* C_Si near the SiO2/4H-SiC polar-face interfaces (model 3), 1.7 Å into the amorphous SiO2 from interface 1, the Si face, (0001), of 4H-SiC against SiO2, at a site bonded to 4 O: r2SCAN (remark: one site in one model; shallow levels aren't counted) thermodynamically stable charge state over the entire 4H-SiC band gap 0.00 e